RbCu2I3 (space group #62), strontium incorporated on the rubidium sublattice (SrRb), 1 of 8 replaced; vdW-DF2 (remark: doubtful: it includes the strain energy of another functional's geometry); energy of substitution: 0.83 eV
W3MoCu2Al10 (space group P4/mmm), Pb substituting for Al (next to 6 Al, 2 Cu, 1 Mo and 3 W), 1 in 20; r2SCAN meta-GGA; energy of substitution: 2.76 eV
GaAlAs2 (space group P3m1), Si substituting for Al (site 3 of 3), 1 in 9; PET-OMat-S (machine-learned potential); energy of substitution: 1.42 eV
body-centered cubic V, substitutional zinc impurity (Zn_V), 1 of 32 replaced; r2SCAN+D3(BJ)-ATM; energy of substitution: -0.01 eV
Sr2Ir4InSb3 (space group #21), gallium incorporated on the antimony sublattice (GaSb) (4-fold site), 1 of 9 replaced; PET-MAD-S 1.6 (machine-learned potential); energy of substitution: 0.15 eV
GaAlNP (space group #115), carbon incorporated on the nitrogen sublattice (CN), 1 of 8 replaced; MACE-MPA-0 (machine-learned potential); energy of substitution: 2.14 eV
Sc4As3S (space group Cmmm), V substituting for Sc (next to 4 As and 2 S), 1 in 16; r2SCAN meta-GGA; energy of substitution: 2.28 eV
HfRhCuZn (space group F-43m), Ti substituting for Hf, 1 in 8; PET-MAD-S 1.6 (machine-learned potential); energy of substitution: 0.05 eV
K3Ni2F7 (space group I4/mmm), Ba substituting for K (9-fold site), 1 in 6; DFT (PBEsol) (remark: not the ground state); energy of substitution: -2.18 eV
RuAl3 (space group #136), silicon incorporated on the aluminum sublattice (SiAl) (9-fold site), 1 of 24 replaced; MS2 (remark: doubtful: it includes the strain energy of another functional's geometry); energy of substitution: 0.58 eV
Zn2Mo3O8 (space group #186), tantalum incorporated on the molybdenum sublattice (TaMo), 1 of 6 replaced; r2SCAN meta-GGA (remark: doubtful: it includes the strain energy of another functional's geometry); energy of substitution: -1.70 eV
HfTaS2Se2 (space group #12), bromine incorporated on the sulfur sublattice (BrS), 1 of 12 replaced; rVV10; energy of substitution: -0.20 eV
Ta3V3O13 (space group #8), nitrogen incorporated on the oxygen sublattice (N_O) (site 12 of 13), 1 of 26 replaced; DFT (PBEsol) (remark: doubtful: it relaxed to a cell whose proportions differ from the given one's by over 8%); energy of substitution: 2.84 eV
KAg2AlF6 (space group #148), cesium incorporated on the potassium sublattice (CsK), 1 of 4 replaced; HSE06 hybrid DFT (remark: doubtful: it includes the strain energy of another functional's geometry); energy of substitution: 0.42 eV
Sr3Mg2In9 (space group C2/m), Si substituting for In (8-fold site), 1 in 18; DFT (PBEsol); energy of substitution: 0.79 eV
Sn3Si3CGe5 (space group Cm), Bi substituting for Ge (site 1 of 5), 1 in 15; HSE06 hybrid DFT; energy of substitution: 1.53 eV
Mg6S5Se (space group C2/m), Te substituting for Se, 1 in 6; DFT-LDA (remark: doubtful: it includes the strain energy of another functional's geometry); energy of substitution: 1.50 eV
CaCu2As2 (space group P-3m1), Ge substituting for As, 1 in 18; DFT-LDA (remark: doubtful: it includes the strain energy of another functional's geometry); energy of substitution: 0.70 eV
Y3InO (space group #194), selenium incorporated on the oxygen sublattice (SeO), 1 of 6 replaced; OFR2 (remark: doubtful: it includes the strain energy of another functional's geometry); energy of substitution: 4.26 eV
BaSrMnO4 (space group #107), lanthanum incorporated on the strontium sublattice (LaSr), 1 of 4 replaced; DFT (PBEsol); energy of substitution: -1.77 eV
Nb5Se4 (space group #87), calcium incorporated on the niobium sublattice (CaNb) (12-fold site), 1 of 15 replaced; r2SCAN meta-GGA; energy of substitution: 1.25 eV
vysotskite (PdS) (space group P42/m), Zn substituting for Pd (site 3 of 3), 1 in 16; DFT (PBEsol); energy of substitution: -0.02 eV
alpha-TiCr2, manganese incorporated on the titanium sublattice (MnTi), 1 of 8 replaced; SevenNet-l3i5 (machine-learned potential); energy of substitution: 0.89 eV
ordered Cd0.6Hg0.4Se0.2Te0.8 (space group #160), chlorine incorporated on the tellurium sublattice (ClTe) (next to 1 Cd and 3 Hg), 1 of 16 replaced; HSE06 hybrid DFT; energy of substitution: 0.15 eV
IrSb (space group P63/mmc), Cu substituting for Ir, 1 in 24; r2SCAN meta-GGA; energy of substitution: 0.23 eV
Nb2VAu2 (space group #139), titanium incorporated on the vanadium sublattice (Ti_V), 1 of 5 replaced; DFT (PBEsol); energy of substitution: -0.10 eV
ordered ZnS0.625Se0.375 (space group #25), arsenic incorporated on the selenium sublattice (AsSe) (site 2 of 2), 1 of 6 replaced; HSE06 hybrid DFT (remark: doubtful: it includes the strain energy of another functional's geometry); energy of substitution: 2.45 eV
In2GeGa2Te5 (space group #8), aluminum incorporated on the gallium sublattice (AlGa) (site 2 of 2), 1 of 6 replaced; r2SCAN meta-GGA; energy of substitution: -0.18 eV
Ba3ZrTa2O9 (space group #123), sulfur incorporated on the oxygen sublattice (SO) (site 2 of 4), 1 of 18 replaced; r2SCAN meta-GGA; energy of substitution: 3.80 eV
Nb6RuAu (space group #200), copper incorporated on the ruthenium sublattice (CuRu), 1 of 4 replaced; HSE06 hybrid DFT; energy of substitution: 1.94 eV
VRh3 (space group Pm-3m), Ag substituting for Rh, 1 in 24; r2SCAN+SOC; energy of substitution: 1.60 eV
Sr3InO (space group Pm-3m), Cd substituting for In, 1 in 8; BEEF-vdW (remark: doubtful: it includes the strain energy of another functional's geometry); energy of substitution: 0.55 eV